Calculated properties

Ca2RhH7 [R-3m] by HSE -> calculated band gap 4.14 eV
GeSi2Se6 [P1] by r²SCAN -> formation enthalpy -0.43 eV per atom